## ScZrTi2P2 (scandium zirconium titanium phosphide) in I4mm, neutral point defect v_P (next to 4 Sc, 4 Ti and 1 Zr), 30-atom simulation cell
PBEsol+DMFT results
largest paramagnetic-state d-shell local moment at long times: 0.249 Bohr magnetons
maximum equal-time d-shell moment: 1.663 Bohr magnetons

## RuNi4Ag3 intermetallic in P1
PBEsol+DMFT results
largest paramagnetic-state d-shell local moment at long times: 0.534 Bohr magnetons
maximum equal-time d-shell moment: 1.638 Bohr magnetons
m*/m_band: 2.173